{"formula": "cubic platinum (Pt)", "sg": "Fm-3m, No. 225", "case": "(110)-plane biaxial strain: +1%", "xc": "HSE", "density of states within about 0.2 eV of the Fermi energy [states/eV per atom]": 1.362, "avg. Fermi velocity v_F [10⁵ m/s]": 5.153, "strain energy [meV/atom]": 0.734, "average in-plane stress (tensile positive) [GPa]": 1.761}
{"formula": "orthorhombic Sc3GeSe2", "sg": "Immm, No. 71", "case": "under uniaxial strain of -3% in the [100] direction", "xc": "LDA", "density of states within about 0.2 eV of the Fermi energy [states/eV per atom]": 0.361, "strain energy [meV/atom]": 7.050, "uniaxial tensile stress (negative in compression) [GPa]": -3.778}
{"formula": "rutile-type iridium oxide", "case": "under uniaxial strain of +1% in the [110] direction", "xc": "GGA-PBEsol", "density of states within about 0.2 eV of the Fermi energy [states/eV per atom]": 0.481, "directionally averaged bare plasma frequency [eV]": 3.906, "orientation-averaged ρλ product [10⁻¹⁶ Ω m²]": 11.99, "strain energy [meV/atom]": 1.517, "uniaxial tensile stress (negative in compression) [GPa]": 4.496}
{"formula": "monoclinic hafnium triselenide (HfSe3)", "sg": "P21/m, No. 11", "case": "under uniaxial strain of -1.5% in the [010] direction", "xc": "rVV10", "density of states within about 0.2 eV of the Fermi energy [states/eV per atom]": 0.116, "strain energy [meV/atom]": 2.138, "uniaxial tensile stress (negative in compression) [GPa]": -1.762}
{"formula": "trigonal Fe3Al2Sn", "sg": "P-3m1, No. 164", "xc": "r2SCAN+SOC", "density of states within about 0.2 eV of the Fermi energy [states/eV per atom]": 0.612, "max. atomic spin moment m_s [μB]": 2.338, "maximum absolute m_orb over all atomic sites [μB]": 0.071}
{"formula": "tetragonal Sc4IrZn3", "sg": "P4/mmm, No. 123", "xc": "GGA-PBEsol", "density of states within about 0.2 eV of the Fermi energy [states/eV per atom]": 0.683, "Hill-averaged shear modulus G_H [GPa]": 49.70, "polycrystalline Young's modulus (Hill) [GPa]": 128.3, "second-order elastic constant C11 [GPa]": 186.2, "second-order elastic constant C12 [GPa]": 41.10, "second-order elastic constant C13 [GPa]": 82.52}
{"formula": "tetragonal Rh2PdZn3", "sg": "P4/mmm, No. 123", "case": "at 8 gigapascals", "xc": "GGA-PBEsol", "density of states within about 0.2 eV of the Fermi energy [states/eV per atom]": 0.391}
{"formula": "BiGa3Te6", "sg": "R3m", "xc": "r2SCAN+rVV10", "density of states within about 0.2 eV of the Fermi energy [states/eV per atom]": 0.310}
{"formula": "orthorhombic SrAl", "sg": "Cmcm, No. 63", "xc": "r²SCAN", "density of states within about 0.2 eV of the Fermi energy [states/eV per atom]": 0.810, "avg. Fermi velocity v_F [10⁵ m/s]": 3.492, "directionally averaged bare plasma frequency [eV]": 2.939, "orientation-averaged ρλ product [10⁻¹⁶ Ω m²]": 24.50}
{"formula": "tetragonal SrZn3Al", "sg": "I4mm, No. 107", "xc": "GGA-PBEsol", "density of states within about 0.2 eV of the Fermi energy [states/eV per atom]": 0.469, "Hill-averaged shear modulus G_H [GPa]": 27.14, "polycrystalline Young's modulus (Hill) [GPa]": 70.35, "second-order elastic constant C11 [GPa]": 102.6, "second-order elastic constant C12 [GPa]": 16.94, "second-order elastic constant C13 [GPa]": 49.41}
{"formula": "A15 iron", "sg": "Pm-3n, No. 223", "xc": "r²SCAN", "density of states within about 0.2 eV of the Fermi energy [states/eV per atom]": 0.765, "max. atomic spin moment m_s [μB]": 2.819, "measured": "Fe (γ (fcc), Fm-3m): ordered moment 0.7 μB (for Fe, approximate, metastable γ-Fe at low temperature)"}
{"formula": "cubic HfAuZn2", "sg": "F-43m, No. 216", "xc": "WC", "density of states within about 0.2 eV of the Fermi energy [states/eV per atom]": 0.339, "avg. Fermi velocity v_F [10⁵ m/s]": 6.950}